Crystal, Symmetry, Functional, Calculated minimum direct energy gap [eV]
carbon disulphide, "R-3c, #167", HSE06+D3, 4.272